The (110) surface of CaZn4Se5 (P213) was studied in r²SCAN+rVV10, where its surface energy γ equals 0.54 J/m².

Within derived from HSE06, and from the study of self-trapping (r²SCAN, with the carrier's self-interaction removed), with any spin-orbit correction, KTlZrF₈ (C2/c) is found to have a calculated conduction band minimum relative to the small hole polaron level, with any spin-orbit correction to Eg of 1.64 eV.